Calculated properties

Task: estimate the HISS result for the complex formed by B at the Si position and C at the Si position (BSi–CSi) in β-silicon nitride (P6₃/m) (net spin 2 μB at charge +1 and 1 μB at charge 0, in a metastable form at charge 0) (remark: such barriers missed their lab check, and real ones can be far lower).
Answer: non-radiative hole-capture barrier by Marcus theory, starting from charge state 0 0.00 eV

Task: estimate the rev-vdW-DF2 result for the reaction Rh(cyclo[CCH₂CH₂CHCHCH₂CH₂CH])* → Rh* + cyclo[CCH₂CH₂CHCHCH₂CH₂CH]* on Rh(211) precovered with 15.0 O per nm² (1.07 nm² cell) (remark: this method missed its lab check on clean surfaces' barriers; the surface itself rearranges; the layer rearranges into a higher form than its reference, and a lower one may exist; the search may have missed a lower arrangement of the layer; a lower path may have been missed; only an estimate, as no saddle converged).
Answer: E_a,rev (from separately adsorbed products) 1.00 eV

Q: What does rev-vdW-DF2 give for an ordered monolayer of the carboxylic acid C12H22O2 (R-COOH → RCOO* + ½ H2, R = undec-10-enyl) on clean Cu(100) single-crystal surface (5.26 molecules per nm², 2 per cell)?
A: The number of gauche defects in the chains is 0 per cell, the mean number of adsorbate–substrate bonds is 2.5 per molecule and the bond length ⟨r(O_mol–Cu_surf)⟩ is 2.03 angstrom.

Q: What does r2SCAN molecular dynamics give for the recoil ejection of SiH from the surface of initially bare Si(100), with buckled dimers (p(2×2)), then modified (added HBr: 0.8 per nm²) (kick along the outward normal to the group SiH as a whole, which has 3 Si-Si bonds to the surface and whose Si lies 2.02 Å below the highest atom, 1.18 nm² cell at 0 K, one trajectory after a recoil of 8.174 eV)?
A: The net potential-energy increase ΔE_p after 7.47 fs is 1.05 eV, the net potential-energy increase ΔE_p after 15.62 fs is 3.17 eV, the net potential-energy increase ΔE_p after 26.1 fs is 5.26 eV, the net potential-energy increase ΔE_p after 39.28 fs is 6.08 eV, the net potential-energy increase ΔE_p after 56.06 fs is 6.26 eV and the net potential-energy increase ΔE_p after 76.09 fs is 6.80 eV.

Q: What does HSE06-D3(BJ)//r2SCAN+rVV10 give for the reaction OH* + CF3COOH → O2CCF3* + H2O (surface group's replacement) on hydroxylated MgO(111), 13.1 bridging OH/nm² (0.91 nm² cell) (remark: not checked against measurements; a barrierless path may exist; a higher saddle may lie on the way; a lower path may exist; the saddle covers only a later part of the step; the saddle covers only part of the step; the saddle may be that of another motion)?
A: The ΔE‡_rev (referenced to an intermediate) is 1.00 eV.

Q: What does HSE06 on r2SCAN geometries give for an O atom (bonded to 2 In and 1 Zn; 3.00 Å from the defect) at interstitial H (charge -1; as H on metal; nearest metals In at 1.8 Å, In at 1.9 Å, Zn at 2.2 Å, Zn at 3.5 Å and In at 3.5 Å) in amorphous In-Zn-O with In:Zn = 5:1 (remark: such values missed their lab check; a learned potential made the glass; usually not the lowest form at this charge)?
A: The ¹⁷O QCC (C_Q) is 4.15 MHz.

Q: What does r2SCAN + transition-state theory give for O-site vacancy in 5:1 In:La amorphous oxide (cation atomic ratio) (mean over sites) (remark: a learned potential made the glass; not checked against measurements)?
A: The log10 vacancy hopping rate [s⁻¹], lowest-E_a jump, charge +2, 400 °C is 9.6.

Q: What does LAK on r2SCAN geometries give for Mg-doped 4H-SiC (P6₃mc, 1.56% of Si sites substituted, 7.6×10²⁰ cm⁻³) (periodic array of neutral dopants, site beside 4 C (quasi-cubic), at the undoped r2SCAN lattice, site symmetry 3m, no spin-orbit coupling) (remark: not checked against measurements; another form is close in energy, and other methods may prefer it; one dopant per cell can't show mixed charge states)?
A: The ratio of free-carrier concentration in the host bands to dopant concentration is 0.00.